{"compound": "a single W adatom on one layer of pseudomorphic Zn on Cu(111)", "method": "r2SCAN+rVV10", "remark": "not checked against measurements; the adatom is metastable, as it's lower once it enters or rearranges the surface; functionals disagree on its spin; the added element's arrangement is assumed", "activation energy for adatom exchange with a surface atom [eV]": 0.873}